Computed values

rev-vdW-DF2 predicts that the reaction Co(iPr-dad)2* → Co(iPr-dad)* + iPr-dad* on Co/Si-terminated CoSi(100) precovered with 5.1 Cl per nm² (1.56 nm² cell, iPr-dad: 1,4-diisopropyl-1,4-diazabutadiene) (remark: the barrier may be far too high, as the path may not begin at the reactant's lowest pose; the surface itself rearranges; the layer rearranges into a higher form than its reference, and a lower one may exist; a lower path may have been missed; DFT didn't follow the whole path) has a breaking Co-N bond distance at the TS of 2.35 angstrom, a magnitude of the TS imaginary frequency with the slab atoms held fixed of 99 1/cm, a net charge on the adsorbate at the saddle point (Bader partitioning) of -0.27 e and a ZPVE correction to the forward barrier height of -0.12 eV.
rev-vdW-DF2 predicts that the elementary step Co(CO)3(NO)* → Co(CO)3* + NO* over the Si termination of CoSi2(111) in the presence of preadsorbed hydrogen (8.1 atoms/nm²) (slab area 1.12 × 10⁻¹⁴ cm² per cell) (remark: counts from the reactant's rearranged layer; the top may be too high, as its layer is in a higher form than the reactant's; DFT didn't follow the whole path) has a breaking Co-N bond distance at the TS of 2.74 angstrom, a magnitude of the TS imaginary frequency with the slab atoms held fixed of 259 1/cm, a net charge on the adsorbate at the saddle point (Bader partitioning) of -1.65 e and a ZPVE correction to the forward barrier height of -0.08 eV.